{"formula": "one adsorbed Cu atom at an A-type step (square microfacet) of Cu(111) with an alternating Cu–Ge step edge", "xc": "transition-state theory on RPBE with r2SCAN+rVV10's prefactor", "remark": "the same calculation in r2SCAN+rVV10 missed its lab check on barriers; the added element's arrangement is assumed", "hop frequency per pathway along the bottom of the step at 25 °C [s⁻¹]": 5.3e+07, "hop frequency per pathway along the bottom of the step at 100 °C [s⁻¹]": 5e+08, "hop frequency per pathway along the bottom of the step at 250 °C [s⁻¹]": 6.6e+09, "hop frequency per pathway along the bottom of the step at 400 °C [s⁻¹]": 2.7e+10}
{"formula": "isolated Ag adatom on Co(0001) at an A step (square microfacet)", "xc": "transition-state theory on RPBE", "remark": "the same calculation in r2SCAN+rVV10 missed its lab check on barriers", "hop frequency per pathway along the bottom of the step at 25 °C [s⁻¹]": 1e+10, "hop frequency per pathway along the bottom of the step at 100 °C [s⁻¹]": 3e+10}
{"formula": "Ru/Mo(110), single adatom at a close-packed step", "xc": "transition-state theory on PBEsol with r2SCAN+rVV10's prefactor", "remark": "the same calculation in r2SCAN+rVV10 missed its lab check on barriers", "hop frequency per pathway along the bottom of the step at 25 °C [s⁻¹]": 46, "hop frequency per pathway along the bottom of the step at 100 °C [s⁻¹]": 6600, "hop frequency per pathway along the bottom of the step at 250 °C [s⁻¹]": 1.9e+06, "hop frequency per pathway along the bottom of the step at 400 °C [s⁻¹]": 4.4e+07}
{"formula": "single Ru adatom at a square-microfacet (A-type) step on Ru(0001) with Ge occupying every third site along its edge", "xc": "transition-state theory on r2SCAN+rVV10 with PBEsol's prefactor", "remark": "this method missed its lab check on barriers; functionals disagree on its spin; the slab's magnetism may be an artefact; the added element's arrangement is assumed", "hop frequency per pathway along the bottom of the step at 25 °C [s⁻¹]": 3.2e-10, "hop frequency per pathway along the bottom of the step at 100 °C [s⁻¹]": 9.1e-06, "hop frequency per pathway along the bottom of the step at 250 °C [s⁻¹]": 1.1, "hop frequency per pathway along the bottom of the step at 400 °C [s⁻¹]": 710}
{"formula": "single copper adatom at the B-type step edge, with its triangular microfacet, on iridium (111)", "xc": "transition-state theory on r2SCAN+rVV10", "remark": "this method missed its lab check on barriers; the program warned about an electronic state", "hop frequency per pathway along the bottom of the step at 25 °C [s⁻¹]": 1300, "hop frequency per pathway along the bottom of the step at 100 °C [s⁻¹]": 97000, "hop frequency per pathway along the bottom of the step at 250 °C [s⁻¹]": 1.3e+07, "hop frequency per pathway along the bottom of the step at 400 °C [s⁻¹]": 1.9e+08}
{"formula": "lone Rh adatom at a B-type step edge on the Rh(111) surface", "xc": "transition-state theory on r2SCAN+rVV10 with PBEsol's prefactor", "remark": "this method missed its lab check on barriers; the slab's magnetism may be an artefact", "hop frequency per pathway along the bottom of the step at 25 °C [s⁻¹]": 120, "hop frequency per pathway along the bottom of the step at 100 °C [s⁻¹]": 13000, "hop frequency per pathway along the bottom of the step at 250 °C [s⁻¹]": 2.7e+06, "hop frequency per pathway along the bottom of the step at 400 °C [s⁻¹]": 5.2e+07}
{"formula": "Ru/Ta(110), single adatom at a close-packed step", "xc": "transition-state theory on PBEsol", "remark": "the same calculation in r2SCAN+rVV10 missed its lab check on barriers", "hop frequency per pathway along the bottom of the step at 25 °C [s⁻¹]": 440, "hop frequency per pathway along the bottom of the step at 100 °C [s⁻¹]": 38000, "hop frequency per pathway along the bottom of the step at 250 °C [s⁻¹]": 6e+06, "hop frequency per pathway along the bottom of the step at 400 °C [s⁻¹]": 1e+08}
{"formula": "one adsorbed Al atom at an A-type step (square microfacet) of Al(111) with an alternating Al–Si step edge", "xc": "transition-state theory on RPBE with r2SCAN+rVV10's prefactor", "remark": "the same calculation in r2SCAN+rVV10 missed its lab check on barriers; the adatom is metastable, as it's lower once it enters or rearranges the surface; the added element's arrangement is assumed", "hop frequency per pathway along the bottom of the step at 25 °C [s⁻¹]": 340000, "hop frequency per pathway along the bottom of the step at 100 °C [s⁻¹]": 9.9e+06, "hop frequency per pathway along the bottom of the step at 250 °C [s⁻¹]": 4.7e+08, "hop frequency per pathway along the bottom of the step at 400 °C [s⁻¹]": 4e+09}